First-principles data

At the rev-vdW-DF2 level, subsurface B_i at the N-terminated ε-TaN(10-11) surface (1.2 B/nm², most stable site at a depth of 2.15–4.3 Å) shows a Δr_max (host atoms) of 0.32 angstrom and a host-lattice strain energy of 1.84 eV. At the rev-vdW-DF2 level, the transition state for diffusion of O into the Ni/Si-terminated NiSi(010) surface (axes b < a < c, the most weakly bound atom of an adsorbed layer of 10.4 O atoms/nm² (6 per cell), with the others left on the surface, between its most stable site on the surface and that up to 2.15 Å deep) (remark: a whole plane shifted sideways, so it may depend on the slab's size) shows a maximum displacement of a substrate atom due to all O atoms in the supercell of 1.19 angstrom and a total strain energy of the substrate in the simulation cell, arising from all its O atoms of 3.57 eV. At the rev-vdW-DF2 level, the saddle point for O migration into the Cu(100) surface (O overlayer of 5.1 nm⁻² (3/cell), least-bound adatom between its lowest-energy sites at depth ≤ 2.15 Å and at 2.15–4.3 Å, the rest remaining on the surface) shows a maximum displacement of a substrate atom due to all O atoms in the supercell of 0.77 angstrom and a total strain energy of the substrate in the simulation cell, arising from all its O atoms of 2.11 eV. At the rev-vdW-DF2 level, a subsurface O interstitial in CoSi(100) (Co/Si termination) (adsorbate density 10.3 O nm⁻² (8/cell), lowest-energy position of the weakest-bound atom for depths from 2.15 to 4.3 Å, remaining adsorbates on the surface) shows a maximum displacement of a substrate atom due to all O atoms in the supercell of 0.44 angstrom and a total strain energy of the substrate in the simulation cell, arising from all its O atoms of 3.90 eV. At the rev-vdW-DF2 level, a subsurface H interstitial in TiSi(210) (Si/Ti termination) (axes b < c < a, the most weakly bound atom of an adsorbed layer of 10.3 H atoms/nm² (10 per cell), with the others left on the surface, most stable site up to 2.15 Å deep) shows a maximum displacement of a substrate atom due to all H atoms in the supercell of 0.27 angstrom and a total strain energy of the substrate in the simulation cell, arising from all its H atoms of 0.63 eV.